When Br6 Cs1 Na2 Sb1 [R3] is calculated with r²SCAN + spin-orbit coupling, the spin splitting of the valence band is 78 meV and the conduction band spin-splitting energy is 130 meV.

We ran r²SCAN + spin-orbit coupling on C6H15N3O7 [P2_1] and found that its spin splitting of the valence band is 0.00 meV and its conduction band spin-splitting energy is 0.00 meV.

When Ba2 Ir1 O6 Pa1 [Fm-3m] is calculated with r²SCAN + spin-orbit coupling, the spin splitting of the valence band is 0.00 meV, the valence-band spin-splitting coefficient α is 0.00 eV Å, the conduction band spin-splitting energy is 0.00 meV and the conduction-band spin-splitting constant α is 0.00 eV Å.

We ran r²SCAN + spin-orbit coupling on C6H12CaN4O9S2 [P-1] and found that its spin splitting of the valence band is 0.00 meV, its valence-band spin-splitting coefficient α is 0.00 eV Å, its conduction band spin-splitting energy is 0.00 meV and its conduction-band spin-splitting constant α is 0.00 eV Å.

We ran r²SCAN + spin-orbit coupling on As2 Hg1 Rb4 [R-3m] and found that its spin splitting of the valence band is 0.00 meV, its valence-band spin-splitting coefficient α is 0.00 eV Å, its conduction band spin-splitting energy is 0.00 meV and its conduction-band spin-splitting constant α is 0.00 eV Å.

We ran r²SCAN + spin-orbit coupling on I1 S2 Sb1 Sr1 [P2_1/m] and found that its spin splitting of the valence band is 0.00 meV, its valence-band spin-splitting coefficient α is 0.00 eV Å, its conduction band spin-splitting energy is 0.00 meV and its conduction-band spin-splitting constant α is 0.00 eV Å.

We ran r²SCAN + spin-orbit coupling on ordered Cd0.75Zn0.25Cl2 [R-3m] and found that its spin splitting of the valence band is 0.00 meV, its valence-band spin-splitting coefficient α is 0.00 eV Å, its conduction band spin-splitting energy is 0.00 meV and its conduction-band spin-splitting constant α is 0.00 eV Å.

When strontium phosphate [P2_1/c] is calculated with r²SCAN + spin-orbit coupling, the spin splitting of the valence band is 0.00 meV, the valence-band spin-splitting coefficient α is 0.00 eV Å, the conduction band spin-splitting energy is 0.00 meV and the conduction-band spin-splitting constant α is 0.00 eV Å.

When Ag1 Al1 O7 P2 [P2_1/c] is calculated with r²SCAN + spin-orbit coupling, the spin splitting of the valence band is 0.00 meV, the valence-band spin-splitting coefficient α is 0.00 eV Å, the conduction band spin-splitting energy is 0.00 meV and the conduction-band spin-splitting constant α is 0.00 eV Å.

We ran r²SCAN + spin-orbit coupling on C17H10F4N2 [P-1] and found that its spin splitting of the valence band is 0.00 meV, its valence-band spin-splitting coefficient α is 0.00 eV Å, its conduction band spin-splitting energy is 0.00 meV and its conduction-band spin-splitting constant α is 0.00 eV Å.

When Ca1 Cl6 Ge1 Li2 [C2/c] is calculated with r²SCAN + spin-orbit coupling, the spin splitting of the valence band is 0.00 meV, the valence-band spin-splitting coefficient α is 0.00 eV Å, the conduction band spin-splitting energy is 0.00 meV and the conduction-band spin-splitting constant α is 0.00 eV Å.

When C12H12Cl3NO2 [P-1] is calculated with r²SCAN + spin-orbit coupling, the spin splitting of the valence band is 0.00 meV, the valence-band spin-splitting coefficient α is 0.00 eV Å, the conduction band spin-splitting energy is 0.00 meV and the conduction-band spin-splitting constant α is 0.00 eV Å.

We ran r²SCAN + spin-orbit coupling on Ba2 F1 O3 Rh1 [P4/nmm] and found that its spin splitting of the valence band is 0.00 meV, its valence-band spin-splitting coefficient α is 0.00 eV Å, its conduction band spin-splitting energy is 0.00 meV and its conduction-band spin-splitting constant α is 0.00 eV Å.

When Ag1 Se1 Te1 [P1] is calculated with r²SCAN + spin-orbit coupling, the spin splitting of the valence band is 10 meV, the valence-band spin-splitting coefficient α is 0.44 eV Å, the conduction band spin-splitting energy is 27 meV and the conduction-band spin-splitting constant α is 0.54 eV Å.

We ran r²SCAN + spin-orbit coupling on B1 Bi1 Cd1 F10 [P2_1/c] and found that its spin splitting of the valence band is 0.00 meV, its valence-band spin-splitting coefficient α is 0.00 eV Å, its conduction band spin-splitting energy is 0.00 meV and its conduction-band spin-splitting constant α is 0.00 eV Å.

When K2CaP2O7 [P21/c] is calculated with r²SCAN + spin-orbit coupling, the spin splitting of the valence band is 0.00 meV, the valence-band spin-splitting coefficient α is 0.00 eV Å, the conduction band spin-splitting energy is 0.00 meV and the conduction-band spin-splitting constant α is 0.00 eV Å.

We ran r²SCAN + spin-orbit coupling on C18H16ClN3O2 [P-1] and found that its spin splitting of the valence band is 0.00 meV, its valence-band spin-splitting coefficient α is 0.00 eV Å, its conduction band spin-splitting energy is 0.00 meV and its conduction-band spin-splitting constant α is 0.00 eV Å.

When Cs2 I6 K1 Rh1 [Fm-3m] is calculated with r²SCAN + spin-orbit coupling, the spin splitting of the valence band is 0.00 meV, the valence-band spin-splitting coefficient α is 0.00 eV Å, the conduction band spin-splitting energy is 0.00 meV and the conduction-band spin-splitting constant α is 0.00 eV Å.

We ran r²SCAN + spin-orbit coupling on F1 H3 O4 S1 [Pnma] and found that its spin splitting of the valence band is 0.00 meV, its valence-band spin-splitting coefficient α is 0.00 eV Å, its conduction band spin-splitting energy is 0.00 meV and its conduction-band spin-splitting constant α is 0.00 eV Å.

When Cs2LiSbBr6 [Fm-3m] is calculated with r²SCAN + spin-orbit coupling, the spin splitting of the valence band is 0.00 meV, the valence-band spin-splitting coefficient α is 0.00 eV Å, the conduction band spin-splitting energy is 0.00 meV and the conduction-band spin-splitting constant α is 0.00 eV Å.

We ran r²SCAN + spin-orbit coupling on Ba3 Ge6 N4 O9 [P3] and found that its spin splitting of the valence band is 3 meV and its conduction band spin-splitting energy is 0.00 meV.

When As4 Ge1 Mg3 Rb2 [C222] is calculated with r²SCAN + spin-orbit coupling, the spin splitting of the valence band is 35 meV and the conduction band spin-splitting energy is 2 meV.

When H8 N3 O2 P1 [P2_1/c] is calculated with r²SCAN + spin-orbit coupling, the spin splitting of the valence band is 0.00 meV, the valence-band spin-splitting coefficient α is 0.00 eV Å, the conduction band spin-splitting energy is 0.00 meV and the conduction-band spin-splitting constant α is 0.00 eV Å.

When N9 Nb1 Si2 Sr7 [P2_1/m] is calculated with r²SCAN + spin-orbit coupling, the spin splitting of the valence band is 0.00 meV, the valence-band spin-splitting coefficient α is 0.00 eV Å, the conduction band spin-splitting energy is 0.00 meV and the conduction-band spin-splitting constant α is 0.00 eV Å.

We ran r²SCAN + spin-orbit coupling on F1 Ir1 S1 [R3m] and found that its spin splitting of the valence band is 200 meV, its valence-band spin-splitting coefficient α is 0.53 eV Å and its conduction band spin-splitting energy is 450 meV.

When Cu2 Nb8 O21 [C2/m] is calculated with r²SCAN + spin-orbit coupling, the spin splitting of the valence band is 0.00 meV, the valence-band spin-splitting coefficient α is 0.00 eV Å, the conduction band spin-splitting energy is 0.00 meV and the conduction-band spin-splitting constant α is 0.00 eV Å.

When B2 F8 In1 Na1 [P-3] is calculated with r²SCAN + spin-orbit coupling, the spin splitting of the valence band is 0.00 meV, the valence-band spin-splitting coefficient α is 0.00 eV Å, the conduction band spin-splitting energy is 0.00 meV and the conduction-band spin-splitting constant α is 0.00 eV Å.

We ran r²SCAN + spin-orbit coupling on Br8 Ce1 [C2/c] and found that its spin splitting of the valence band is 0.00 meV, its valence-band spin-splitting coefficient α is 0.00 eV Å, its conduction band spin-splitting energy is 0.00 meV and its conduction-band spin-splitting constant α is 0.00 eV Å.

When C2H18CdN2O12S2 [P-1] is calculated with r²SCAN + spin-orbit coupling, the spin splitting of the valence band is 0.00 meV, the valence-band spin-splitting coefficient α is 0.00 eV Å, the conduction band spin-splitting energy is 0.00 meV and the conduction-band spin-splitting constant α is 0.00 eV Å.

We ran r²SCAN + spin-orbit coupling on RbNa2Sn2Br7 [Imm2] and found that its spin splitting of the valence band is 5 meV, its conduction band spin-splitting energy is 30 meV and its conduction-band spin-splitting constant α is 1.0 eV Å.

When Cl8 Ga2 Li1 Na1 [I-4m2] is calculated with r²SCAN + spin-orbit coupling, the spin splitting of the valence band is 0.00 meV and the conduction band spin-splitting energy is 0.00 meV.

We ran r²SCAN + spin-orbit coupling on As1 Cl4 Cs1 [P2_1] and found that its spin splitting of the valence band is 0.00 meV and its conduction band spin-splitting energy is 1 meV.